crystal, space group, case, theory, remark, length of the most stretched Li–O bond at 10.5% biaxial strain [angstrom], length of the most stretched Li–O bond at 11% biaxial strain [angstrom], length of the most stretched Li–O bond at 11.5% biaxial strain [angstrom], length of the most stretched Li–O bond at 12% biaxial strain [angstrom], length of the most stretched Li–O bond at 12.2% biaxial strain [angstrom], length of the most stretched Li–O bond at 12.5% biaxial strain [angstrom]
LiTaO3, R3c, "LiNbO3-type structure, in biaxial tension in (0001), equal strains in the plane, free along its normal", r2SCAN, the structure may change to another form before the highest stress; past the first instability in r2SCAN, 2.688, 2.756, 2.845, 2.968, 3.055, 3.022